Calculated properties

Formula & Functional & Remark & Result \\
\hline
tetragonal Rb2HgO2(001)/cubic InSb(100) & r²SCAN+rVV10 & - & work of interfacial separation 0.19 J m⁻²; d_min (film–substrate) 3.82 Å; interfacial dipole shift -0.71 eV \\
orthorhombic PtSi(100)/cubic CdSe(110) & r²SCAN+rVV10 & - & d_min (film–substrate) 2.28 Å; interfacial dipole shift 0.16 eV \\
Au3Ta/HfO2 interface & DFT (r2SCAN) & a learned potential made the glass & work function of the separated electrode 4.643 eV; unrelaxed work of separation 1.084 J m⁻² \\
crystalline NbPt/ZrO2 interface, with 2 O/nm² at the interface & DFT (r2SCAN) & a learned potential made the glass; this method failed its lab check & effective work function (EWF) 4.074 eV \\
rhombohedral RbErS2(0001) on a pyrochlore La2Zr2O7(110) substrate & r²SCAN+rVV10 with HSE06 band edges & 4f levels left out & VBO (RbErS2 − La2Zr2O7) 2.23 eV; CBO (RbErS2 − La2Zr2O7) -0.16 eV \\
Nb0.8Si0.2O2.06N0.23–GaN interface & r²SCAN with hybrid band edges & a learned potential made the glass; this method failed a lab check: barrier for electrons & CBO (Nb0.8Si0.2O2.06N0.23 relative to GaN) 0.66 eV \\
La0.5Bi0.5AlO3/K0.5Ag0.5Ta0.25Nb0.75O3 interface, pseudomorphic on LaAl0.75Lu0.25O3(001) & a dielectric-dependent hybrid + SOC & - & VBO (La0.5Bi0.5AlO3 − K0.5Ag0.5Ta0.25Nb0.75O3) -0.308 eV; theoretical Eg(La0.5Bi0.5AlO3) 4.585 eV; theoretical Eg(K0.5Ag0.5Ta0.25Nb0.75O3) 2.659 eV \\
P41212 TeO2(110) on F-43m GaP(111)B & r²SCAN+rVV10 with HSE06 band edges & - & VBO (TeO2 − GaP) -2.20 eV; CBO (TeO2 − GaP) -0.28 eV \\
CoSi in contact with Ge(001) & r²SCAN with HSE06 band edges & - & ΦBn 0.60 eV; ΦBp 0.05 eV \\
cubic Si(111)/rhombohedral GeSb2Te4(0001) & r²SCAN+rVV10 & - & work of interfacial separation 0.81 J m⁻²; d_min (film–substrate) 2.71 Å; interfacial dipole shift 0.88 eV \\
monoclinic Ni3Sn4(001)/cubic MgSe2(100) & r²SCAN+rVV10 with HSE06 band edges & this method failed a lab check: a barrier's change between two metals on one substrate & ΦBn 1.64 eV; ΦBp 1.02 eV \\
VPd2 on GaSb(110) & DFT (r2SCAN) & - & interface energy per unit area -0.22 J m⁻² \\
crystalline ScZr/HfO2 interface & DFT (r2SCAN) & a learned potential made the glass & work function of the separated electrode 3.669 eV; unrelaxed work of separation 3.987 J m⁻² \\
MoNi3 in contact with Ge(111) & r²SCAN with HSE06 band edges & this method failed its lab check & ΦBn 0.54 eV; ΦBp 0.11 eV \\
SiO1.22N0.52–Si interface & dielectric-dependent PBE0 & a learned potential made the glass; this method failed its lab check & theoretical band gap of the dielectric 6.575 eV \\
rhombohedral NaInSe2(10-14) on a cubic Li2Te(111) substrate & r²SCAN+rVV10 with HSE06 band edges & - & VBO (NaInSe2 − Li2Te) -0.66 eV; CBO (NaInSe2 − Li2Te) -1.80 eV \\
Au(110)/1L SnS & r²SCAN+rVV10 & - & unrelaxed work of separation W_sep 1.090 J m⁻²; sheet-to-surface distance 2.453 Å; contact work function 5.036 eV; vacuum-level shift ΔE_vac upon sheet adsorption -0.929 eV \\
Ge0.6Zr0.4O2–GaN interface & r²SCAN with hybrid band edges & a learned potential made the glass; this method failed a lab check: barrier for electrons & CBO (Ge0.6Zr0.4O2 relative to GaN) 1.513 eV \\
orthorhombic Si2N2O(110)/trigonal TiS2(0001) & r²SCAN+rVV10 & - & work of interfacial separation 0.45 J m⁻²; d_min (film–substrate) 1.72 Å; interfacial dipole shift 0.08 eV \\
rutile IrO2(100)/orthorhombic ZnSiN2(010) & r²SCAN+rVV10 & - & d_min (film–substrate) 1.47 Å; interfacial dipole shift 0.87 eV \\
Ca(111)/SrMoO3(110) & r²SCAN+rVV10 & - & separation between the metal and substrate slabs 1.16 Å \\
GdSi2 in contact with Si(001), with La segregation & DFT (r2SCAN) & - & interface energy per unit area 0.34 J m⁻² \\
tetragonal InGaAs2(001) [zincblende (100)]/tetragonal CdSnP2(100), coincidence cell 3 & r²SCAN+rVV10 & - & closest approach of atoms across the junction 2.35 Å \\
crystalline MoWC2/ZrO2 interface, with 2 O/nm² at the interface & DFT (r2SCAN) & a learned potential made the glass & work function of the separated electrode 5.292 eV; unrelaxed work of separation 2.863 J m⁻² \\
HfW2 on H-terminated diamond(001) & r²SCAN with HSE06 band edges & this method failed its lab check & ΦBn 4.60 eV; ΦBp 0.70 eV \\
Sc5Si3 on Si(110), with segregated H & r²SCAN with HSE06 band edges & this method failed its lab check & ΦBn 0.21 eV; ΦBp 0.91 eV \\
cubic InAs(110) on a tetragonal CdZnTe2(112) [zincblende (110)] substrate & r²SCAN+rVV10 with HSE06 band edges & not checked against measurements & VBO (InAs − CdZnTe2) 0.08 eV; CBO (InAs − CdZnTe2) -1.16 eV \\
C2/m Al2O3(100) on I-42d ZnGeAs2(100) & r²SCAN+rVV10 with HSE06 band edges & - & VBO (Al2O3 − ZnGeAs2) -4.01 eV; CBO (Al2O3 − ZnGeAs2) 1.60 eV \\
orthorhombic GeSe(100)/trigonal Nd2O2S(0001) & r²SCAN+rVV10 & - & work of interfacial separation 0.50 J m⁻²; d_min (film–substrate) 1.98 Å; interfacial dipole shift 0.88 eV \\
Ni2Si in contact with Si(001), with In segregation & r²SCAN with HSE06 band edges & this method failed its lab check & ΦBn 0.62 eV; ΦBp 0.49 eV \\
TaB in contact with Si(001) & r²SCAN with HSE06 band edges & this method failed its lab check & ΦBn 0.52 eV; ΦBp 0.60 eV \\
Nb6C5 in contact with InGaAs2(001) & DFT (r2SCAN) & - & interface energy per unit area 1.06 J m⁻² \\